Simulation summary

Crystal  Case  Functional  Remark  Result
a 5-layer stack of MoS2 in AbA BaB AcA CaC AcA stacking  sites lettered from the bottom, anions in capitals  optB86b-vdW  not checked against measurements  out-of-plane distance between the interfacial atomic planes of layers 1 and 2 from the bottom 3.058 angstrom; out-of-plane distance between the interfacial atomic planes of layers 2 and 3 from the bottom 3.047 angstrom; out-of-plane distance between the interfacial atomic planes of layers 3 and 4 from the bottom 3.058 angstrom; out-of-plane distance between the interfacial atomic planes of layers 4 and 5 from the bottom 3.058 angstrom
a 5-layer stack of WS2 in AbA BaB AcA CaC AcA stacking  sites lettered from the bottom, anions in capitals  rev-vdW-DF2  not checked against measurements  out-of-plane distance between the interfacial atomic planes of layers 1 and 2 from the bottom 3.056 angstrom; out-of-plane distance between the interfacial atomic planes of layers 2 and 3 from the bottom 3.050 angstrom; out-of-plane distance between the interfacial atomic planes of layers 3 and 4 from the bottom 3.055 angstrom; out-of-plane distance between the interfacial atomic planes of layers 4 and 5 from the bottom 3.056 angstrom
a 5-layer stack of BN in Ab Bc Ca Ac Ca stacking  sites lettered from the bottom, anions in capitals  rev-vdW-DF2  not checked against measurements  out-of-plane distance between the interfacial atomic planes of layers 1 and 2 from the bottom 3.272 angstrom; out-of-plane distance between the interfacial atomic planes of layers 2 and 3 from the bottom 3.262 angstrom; out-of-plane distance between the interfacial atomic planes of layers 3 and 4 from the bottom 3.275 angstrom; out-of-plane distance between the interfacial atomic planes of layers 4 and 5 from the bottom 3.284 angstrom
4 ML thick WSe2 film stacked as AbA-CaC-AcA-CbC  sites lettered from the bottom, anions in capitals  rev-vdW-DF2  not checked against measurements  out-of-plane distance between the interfacial atomic planes of layers 1 and 2 from the bottom 3.185 angstrom; out-of-plane distance between the interfacial atomic planes of layers 2 and 3 from the bottom 3.177 angstrom; out-of-plane distance between the interfacial atomic planes of layers 3 and 4 from the bottom 3.185 angstrom
AbA BaB AbA configuration of a MoSe2/WSe2/MoSe2 heterostack (bottom → top)  sites lettered from the bottom, anions in capitals, strained to a common lattice  r2SCAN+rVV10  not checked against measurements  out-of-plane distance between the interfacial atomic planes of layers 1 and 2 from the bottom 3.260 angstrom; out-of-plane distance between the interfacial atomic planes of layers 2 and 3 from the bottom 3.260 angstrom